{"formula": "proton bonded to O at the 180° domain wall on (100) in polar orthorhombic (Pca2₁) Hf0.5Zr0.5O2", "case": "with the tetragonal pattern reversed and the polar layers in register, cations ordered in planes that alternate along c, charge +1, defect at (0.25, 0.25, 0.25) of the non-polar parent's cell, 4-fold O site, one defect per 51 Å² of wall, wall moving with oxygen crossing the cation plane", "xc": "PBEsol on r2SCAN+rVV10 geometries", "remark": "not checked against measurements", "DW migration barrier, defect-free, same wall area [eV]": 0.116}
{"formula": "Al substituting for Hf paired with an O vacancy at the 180° domain wall on (010) in polar orthorhombic (Pca2₁) HfO2", "case": "opposite sign of tetragonal distortion in the two domains, no polar-layer offset, local Pbca structure, defect of charge +1 at fractional coordinates (0, 0, 0) and (-0.25, -0.25, 0.25) of the paraelectric parent, 3-coordinated oxygen site, wall area 53 Å² per defect, oxygen crosses the cation plane as the wall moves", "xc": "r2SCAN+rVV10", "remark": "not checked against measurements", "DW migration barrier, defect-free, same wall area [eV]": 0.826}
{"formula": "scandium replacing gallium paired with oxygen replacing nitrogen at the 180-degree domain wall on (21-30) in wurtzite GaN", "case": "an IDB* broken by a kink at every 2.5 cells, which steps forward by shifting these kinks along, carrying one defect of charge +1 on every 87 Å² of wall, placed at (0.333, 0.667, 0) and (0.333, 0.667, -0.5) in the cell of the non-polar parent", "xc": "r2SCAN+rVV10", "remark": "not checked against measurements", "DW migration barrier, defect-free, same wall area [eV]": 1.138}
{"formula": "N on the O sublattice at the 180° domain boundary on (010) in polar orthorhombic Hf0.5Zr0.5O2 (Pca2_1, No. 29)", "case": "with the tetragonal pattern reversed and the polar layers in register, which is locally Pbca, cations ordered in planes that alternate along c, at +1% biaxial strain across the polar axis, charge -1, defect at (0.25, 0.75, 0.25) of the non-polar parent's cell, 3-fold O site, one defect per 53 Å² of wall, wall moving with oxygen crossing the cation plane", "xc": "r2SCAN+rVV10", "remark": "not checked against measurements", "DW migration barrier, defect-free, same wall area [eV]": 0.780}
{"formula": "Gd on the Hf sublattice at the 180° domain boundary on (010) in polar orthorhombic Hf0.5Zr0.5O2 (Pca2_1, No. 29)", "case": "wall propagation with O ions staying in their original cation tetrahedra, tetragonal pattern conserved, in-register polar layers, layer-by-layer cation alternation along the c axis, defect in charge state -1 at (0, 0, 0) of the nonpolar parent phase's cell, 1 defect per 53 Å² of domain wall", "xc": "r2SCAN on r2SCAN+rVV10 geometries", "remark": "not checked against measurements", "DW migration barrier, defect-free, same wall area [eV]": 0.158}
{"formula": "Al on the Hf sublattice at the 180° domain boundary on (100) in polar orthorhombic Hf0.5Zr0.5O2 (Pca2_1, No. 29)", "case": "wall propagation with O ions staying in their original cation tetrahedra, tetragonal pattern conserved, in-register polar layers, layer-by-layer cation alternation along the c axis, defect in charge state -1 at (0, 0, 0) of the nonpolar parent phase's cell, 1 defect per 51 Å² of domain wall", "xc": "LDA on r2SCAN+rVV10 geometries", "remark": "not checked against measurements; depends on the cell's width", "DW migration barrier, defect-free, same wall area [eV]": 0.293}
{"formula": "Y on the Hf sublattice at the 180° domain boundary on (010) in polar orthorhombic Hf0.5Zr0.5O2 (Pca2_1, No. 29)", "case": "with the tetragonal pattern reversed and the polar layers in register, which is locally Pbca, cations ordered in planes that alternate along c, at +1% biaxial strain across the polar axis, charge -1, defect at (0, 0, 0) of the non-polar parent's cell, one defect per 53 Å² of wall, wall moving with oxygen crossing the cation plane", "xc": "r2SCAN+rVV10", "remark": "not checked against measurements", "DW migration barrier, defect-free, same wall area [eV]": 0.780}
{"formula": "Fe in place of Ti paired with a vacancy of O at the head-to-tail 90° domain wall on (101) in tetragonal PbTiO3", "case": "charge +1, defect at (0.5, 0.5, 0.5) and (0.5, 0.5, 0) of the non-polar parent's cell, one defect per 89 Å² of wall", "xc": "r2SCAN+rVV10", "remark": "not checked against measurements; a lower bound", "DW migration barrier, defect-free, same wall area [eV]": 0.043}
{"formula": "Ta on the Hf sublattice at the 180° domain boundary on (010) in polar orthorhombic Hf0.5Zr0.5O2 (Pca2_1, No. 29)", "case": "with tetragonal displacements inverted across the wall and no slip of the polar layers, giving local Pbca order, alternating cation planes normal to c, charge state +1, defect occupying (0, 0, 0) in reduced coordinates of the nonpolar parent, 53 Å² of wall per defect, wall motion taking oxygen across the cation plane", "xc": "PBEsol on r2SCAN+rVV10 geometries", "remark": "not checked against measurements", "DW migration barrier, defect-free, same wall area [eV]": 0.729}
{"formula": "Yb in place of Hf at the 180° domain wall on (010) in polar orthorhombic (Pca21) Hf0.5Zr0.5O2", "case": "with the tetragonal pattern reversed and the polar layers in register, which is locally Pbca, cations ordered in planes that alternate along c, charge -1, defect at (0, 0, 0) of the non-polar parent's cell, one defect per 53 Å² of wall, wall moving with oxygen crossing the cation plane", "xc": "HSE06 on r2SCAN+rVV10 geometries", "remark": "not checked against measurements", "DW migration barrier, defect-free, same wall area [eV]": 0.849}
{"formula": "180° domain wall on (10-10) in wurtzite-type AlN containing a N vacancy", "case": "IDB* (zigzag), biaxial (0001) strain of +2%, defect charge state +1, areal density on the wall 1/(93 Å²), wall motion with no bowing or kinks allowed", "xc": "r2SCAN on r2SCAN+rVV10 geometries", "remark": "not checked against measurements", "DW migration barrier, defect-free, same wall area [eV]": 2.541}
{"formula": "Ge-for-Al substitution at the (11-20) 180° domain wall of wurtzite-structure AlN", "case": "a-plane (armchair) inversion domain boundary, q = +1, one defect in every 107 Å² of boundary, no bowing during motion", "xc": "r2SCAN+rVV10", "remark": "not checked against measurements", "DW migration barrier, defect-free, same wall area [eV]": 2.042}
{"formula": "hafnium substituted for niobium at the 180° domain wall on the (11-20) plane of LiNbO3 (space group R3c)", "case": "Y wall, q = -1, defect at rhombohedral fractional coordinates (0.5, 0.5, 0.5) of the non-polar parent, wall area per defect 82 Å²", "xc": "HSE06 on r2SCAN+rVV10 geometries", "remark": "not checked against measurements", "DW migration barrier, defect-free, same wall area [eV]": 0.219}
{"formula": "yttrium replacing aluminum paired with oxygen replacing nitrogen at the 180-degree domain wall on (10-10) in wurtzite AlN", "case": "IDB* zigzag boundary, defect charge q = +1, at (0.333, 0.667, 0) and (-0.333, 0.333, 0) in units of the non-polar parent's lattice vectors, sheet density of one defect per 93 Å², wall translated with a flat profile", "xc": "r2SCAN+rVV10", "remark": "not checked against measurements", "DW migration barrier, defect-free, same wall area [eV]": 3.109}
{"formula": "Si-for-Al substitution at the (10-10) 180° domain wall of wurtzite-structure AlN", "case": "IDB* (zigzag), biaxial (0001) strain of +4%, defect charge state +1, areal density on the wall 1/(94 Å²), wall motion with no bowing or kinks allowed", "xc": "r2SCAN+rVV10", "remark": "not checked against measurements", "DW migration barrier, defect-free, same wall area [eV]": 2.007}
{"formula": "wurtzite AlN with a proton bonded to N at its 180° (10-10) domain wall", "case": "IDB* boundary (zigzag), defect carrying charge +1, sheet density of one defect per 185 Å², wall translated with a flat profile", "xc": "PBEsol on r2SCAN+rVV10 geometries", "remark": "not checked against measurements", "DW migration barrier, defect-free, same wall area [eV]": 5.594}
{"formula": "Bi in place of Hf at the 180° domain wall on (010) in polar orthorhombic (Pca21) Hf0.5Zr0.5O2", "case": "with the tetragonal pattern reversed and the polar layers in register, which is locally Pbca, cations ordered in planes that alternate along c, charge -1, defect at (0, 0, 0) of the non-polar parent's cell, one defect per 53 Å² of wall, wall moving with oxygen crossing the cation plane", "xc": "LDA on r2SCAN+rVV10 geometries", "remark": "not checked against measurements", "DW migration barrier, defect-free, same wall area [eV]": 0.766}
{"formula": "Al-for-Zn substitution at the (10-10) 180° domain wall of wurtzite-structure ZnO", "case": "IDB* boundary (zigzag), defect carrying charge +1, sheet density of one defect per 101 Å², wall translated with a flat profile", "xc": "PBEsol on r2SCAN+rVV10 geometries", "remark": "not checked against measurements", "DW migration barrier, defect-free, same wall area [eV]": 1.460}
{"formula": "O vacancy at the 180° domain wall on (100) in tetragonal PbTiO3", "case": "pseudomorphic to SrTiO3, q = +2, defect coordinates (0.5, 0.5, 0) referred to the non-polar parent structure, defect coverage of one per 65 Å² of wall, planar wall displacement", "xc": "PBEsol on r2SCAN+rVV10 geometries", "remark": "not checked against measurements", "DW migration barrier, defect-free, same wall area [eV]": 0.317}
{"formula": "La in place of Zr paired with a vacancy of O at the 180° domain wall on (010) in polar orthorhombic (Pca21) ZrO2", "case": "with the tetragonal pattern kept and the polar layers in register, charge +1, defect at (0, 0, 0) and (-0.25, -0.25, -0.25) of the non-polar parent's cell, 3-fold O site, one defect per 54 Å² of wall, wall moving with oxygen staying in its cation tetrahedron", "xc": "PBEsol on r2SCAN+rVV10 geometries", "remark": "not checked against measurements", "DW migration barrier, defect-free, same wall area [eV]": 0.098}
{"formula": "La-on-Hf substitutional defect at a head-to-tail 90° domain wall parallel to (011) in polar o-phase (Pca21) HfO2", "case": "b↔c twin, twin operation (a,c,b), charge state -1, defect at (0.5, 0.5, 0) in the nonpolar parent cell, wall area 74 Å² per defect, O atoms remain in their cation tetrahedra during wall motion", "xc": "LDA on r2SCAN+rVV10 geometries", "remark": "not checked against measurements", "DW migration barrier, defect-free, same wall area [eV]": 0.088}
{"formula": "Y substituting for Hf paired with an O vacancy at the 180° domain wall on (010) in polar orthorhombic (Pca2₁) HfO2", "case": "opposite sign of tetragonal distortion in the two domains, no polar-layer offset, local Pbca structure, defect of charge +1 at fractional coordinates (0, 0, 0) and (0.25, -0.25, -0.25) of the paraelectric parent, 3-coordinated oxygen site, wall area 53 Å² per defect, oxygen crosses the cation plane as the wall moves", "xc": "LDA on r2SCAN+rVV10 geometries", "remark": "not checked against measurements", "DW migration barrier, defect-free, same wall area [eV]": 0.840}
{"formula": "molybdenum substituted for niobium at the 180° domain wall on the (11-20) plane of LiNbO3 (space group R3c)", "case": "Y wall, q = +1, defect at rhombohedral fractional coordinates (0.5, 0.5, 0.5) of the non-polar parent, wall area per defect 82 Å²", "xc": "r2SCAN+rVV10", "remark": "not checked against measurements", "DW migration barrier, defect-free, same wall area [eV]": 0.212}
{"formula": "B on the Hf sublattice at the 180° domain boundary on (010) in polar orthorhombic Hf0.5Zr0.5O2 (Pca2_1, No. 29)", "case": "with tetragonal displacements inverted across the wall and no slip of the polar layers, giving local Pbca order, alternating cation planes normal to c, charge state -1, defect occupying (0, 0, 0) in reduced coordinates of the nonpolar parent, 53 Å² of wall per defect, wall motion taking oxygen across the cation plane", "xc": "LDA on r2SCAN+rVV10 geometries", "remark": "not checked against measurements", "DW migration barrier, defect-free, same wall area [eV]": 0.766}
{"formula": "Al substituting for Zr paired with an O vacancy at the 180° domain wall on (100) in polar orthorhombic (Pca2₁) ZrO2", "case": "with the tetragonal pattern reversed and the polar layers in register, charge +1, defect at (0, 0, 0) and (-0.25, -0.25, 0.25) of the non-polar parent's cell, 3-fold O site, one defect per 51 Å² of wall, wall moving with oxygen crossing the cation plane", "xc": "LDA on r2SCAN+rVV10 geometries", "remark": "not checked against measurements", "DW migration barrier, defect-free, same wall area [eV]": 0.103}
{"formula": "Si substituting for Hf paired with an O vacancy at the 180° domain wall on (010) in polar orthorhombic (Pca2₁) Hf0.5Zr0.5O2", "case": "Pbca-like wall with tetragonal mode reversed and polar layers in registry, layered cation order along c, q = 0, defect pair at (0, 0, 0) and (0.25, -0.25, 0.25) in the nonpolar parent cell, 3-fold coordinated O site, one pair per 53 Å² of wall, wall motion with O passing through the cation plane", "xc": "LDA on r2SCAN+rVV10 geometries", "remark": "not checked against measurements", "DW migration barrier, defect-free, same wall area [eV]": 0.766}
{"formula": "Sr substituting for Hf paired with an O vacancy at the 180° domain wall on (010) in polar orthorhombic (Pca2₁) Hf0.5Zr0.5O2", "case": "tetragonal pattern preserved, polar layers aligned, layered cation ordering along c, charge state 0, defect at (0, 0, 0) and (0.25, -0.25, 0.25) in the nonpolar parent cell, 3-fold coordinated O site, one defect per 53 Å² of wall area, wall motion with O remaining inside its cation tetrahedron", "xc": "LDA on r2SCAN+rVV10 geometries", "remark": "not checked against measurements", "DW migration barrier, defect-free, same wall area [eV]": 0.080}
{"formula": "Fe in place of Li at the 180° domain wall on (11-20) in R3c LiNbO3", "case": "the Y wall, charge +2, defect at (0.25, 0.25, 0.25) of the non-polar parent's rhombohedral cell, one defect per 82 Å² of wall", "xc": "PBEsol on r2SCAN+rVV10 geometries", "remark": "not checked against measurements", "DW migration barrier, defect-free, same wall area [eV]": 0.172}
{"formula": "La on the Hf sublattice at the 180° domain boundary on (010) in polar orthorhombic Hf0.5Zr0.5O2 (Pca2_1, No. 29)", "case": "with the tetragonal pattern kept and the polar layers in register, cations ordered in planes that alternate along c, at -2% biaxial strain across the polar axis, charge -1, defect at (0, 0, 0) of the non-polar parent's cell, one defect per 53 Å² of wall, wall moving with oxygen staying in its cation tetrahedron", "xc": "PBEsol on r2SCAN+rVV10 geometries", "remark": "not checked against measurements", "DW migration barrier, defect-free, same wall area [eV]": 0.130}
{"formula": "Ga-for-Zn substitution at the (10-10) 180° domain wall of wurtzite-structure ZnO", "case": "IDB* boundary (zigzag), defect carrying charge +1, sheet density of one defect per 101 Å², wall translated with a flat profile", "xc": "r2SCAN on r2SCAN+rVV10 geometries", "remark": "not checked against measurements", "DW migration barrier, defect-free, same wall area [eV]": 1.477}
{"formula": "180° domain wall on (21-30) in wurtzite-type ZnO containing a Zn vacancy", "case": "IDB* structure, kink-kink separation 2.5 cells, kink-mediated wall motion using the existing kinks, defect charge state q = -2, areal density 1/(89 Å²) on the wall", "xc": "HSE06 on r2SCAN+rVV10 geometries", "remark": "not checked against measurements", "DW migration barrier, defect-free, same wall area [eV]": 0.486}
{"formula": "N on the O sublattice at the 180° domain boundary on (100) in polar orthorhombic HfO2 (Pca2_1, No. 29)", "case": "same tetragonal distortion in both domains, no polar-layer offset, q = -1, defect at nonpolar parent coordinates (0.25, 0.25, 0.25), 4-coordinate O site, 51 Å² of DW per defect, DW motion without O leaving its cation tetrahedron", "xc": "r2SCAN+rVV10", "remark": "not checked against measurements; depends on the cell's width", "DW migration barrier, defect-free, same wall area [eV]": 0.308}